First-principles data

PBE+D3(BJ) gives VSnS4 in P2/m, #10 (biaxial ε∥ = +1.5%, (100) plane) (remark: not the ground state) a longest distance from V to its first shell of neighbours of 2.404 Å and a strain normal to the (100) plane of -1.422 %. PET-OMat-S (machine-learned potential) gives In3Al3N5P in P3m1, #156 a shear modulus (Hill average) of 53.86 GPa, a Young's modulus (Hill average) of 141.7 GPa, an elastic constant C11 of 188.2 GPa, an elastic constant C12 of 84.24 GPa, an elastic constant C13 of 93.15 GPa and an elastic constant C33 of 241.1 GPa.